DFT results

Mg2AgAlSe4 (100) surface (I-42m), 14.9 Å thick film | HSE | ionisation energy 6.52 eV
Y3ScC2Se2 (P3m1), (11-20) surface, 9.1 Å film | r²SCAN | ionisation energy 3.86 eV
BaBi2O4 (R-3m), nanosheet, 3 ML | rVV10 | ionisation energy 4.71 eV
InSbSe3 (Pnma), (100) surface, 5.0 Å film | HLE17 | ionisation energy 6.70 eV
PbSnSTe (010) surface (P21/m), 4.3 Å thick film | HSE12 | ionisation energy 5.21 eV
SrAg2S2 (P-3m1), (0001) surface, 6.9 Å film | r²SCAN | ionisation energy 4.59 eV
Sn2PtSe6 (R-3), nanosheet, layer count 1 | vdW-DF3-opt2 | ionisation energy 6.28 eV
TiP2O6F2 (P-3), nanosheet, layer count 1 | rVV10 | ionisation energy 8.59 eV